DFT results

rev-vdW-DF2//r2SCAN+rVV10 predicts that the removal of one surface atom as H2O(g) on otherwise bare amorphous HfO₂ slab carrying 5.0 adsorbed HCl per nm² (1.20 nm² surface cell) (remark: not checked against measurements; a rebuilt layer, which a real surface needn't reach; an upper bound; one patch of a glass that a learned potential made) has a removal energy at the easiest site found, with any ligands taken from the surface of 1.51 eV.

HSE06//r2SCAN+rVV10 gives the removal of one surface atom as SiF4(g) on reorganized amorphous SiO₂ surface with F after removal of 0.7 O/nm² and addition of 2 F in place of each (1.45 nm² surface cell) (remark: not checked against measurements; an upper bound; one patch of a glass that a learned potential made) a removal energy at the easiest site found, with any ligands taken from the surface of 3.85 eV.

HSE06//r2SCAN+rVV10 predicts that the removal of one surface atom as In(g) on surface formed by adsorbing HF on bare InP(110) at an areal density of 2.0 nm⁻² (1.47 nm² surface cell) (remark: not checked against measurements; a rebuilt layer, which a real surface needn't reach; an upper bound) has a removal energy at the easiest site found, with any ligands taken from the surface of 4.55 eV.

RPBE//r2SCAN+rVV10 gives the removal of one surface atom as GeCl4(g) on Si0.5Ge0.5(100), with OH on each dimer's Si and H on its Ge, on alternate sides of the row, after replacing 3.3 OH per nm² by Cl (1.23 nm² surface cell) (remark: not checked against measurements; an upper bound; one random arrangement of the alloy) a removal energy at the easiest site found, with any ligands taken from the surface of 6.75 eV.

r2SCAN+rVV10 predicts that the removal of one surface atom as AlO(g) on Al(100) slab, initially bare, with O surface coverage of 3.1 atoms per square nanometre (1.27 nm² surface cell) (remark: not checked against measurements; a rebuilt layer, which a real surface needn't reach; an upper bound) has a removal energy at the easiest site found, with any ligands taken from the surface of 6.42 eV.

r2SCAN+rVV10 predicts that the removal of one surface atom as NH3(g) on AlN(10-10), with one OH on each top Al and one H on each top N, after adsorbing 8.6 HCl per nm² (0.93 nm² surface cell) (remark: not checked against measurements; a rebuilt layer, which a real surface needn't reach; an upper bound; the starting surface has a lower form) has a removal energy at the easiest site found, with any ligands taken from the surface of 1.65 eV.

RPBE//r2SCAN+rVV10 predicts that the removal of one surface atom as SiBr(g) on silicon (100)-(2×1) with a single hydrogen on each dimer atom, after 0.8 H per nm² are replaced by bromine (1.18 nm² surface cell) (remark: not checked against measurements; an upper bound) has a removal energy at the easiest site found, with any ligands taken from the surface of 5.29 eV.

HSE06//r2SCAN+rVV10 predicts that the removal of one surface atom as AsCl3(g) on Cl-covered GaAs(110) at a coverage of 3.0 Cl atoms/nm², starting from the clean surface (1.35 nm² surface cell) (remark: not checked against measurements; a rebuilt layer, which a real surface needn't reach; an upper bound) has a removal energy at the easiest site found, with any ligands taken from the surface of 4.50 eV.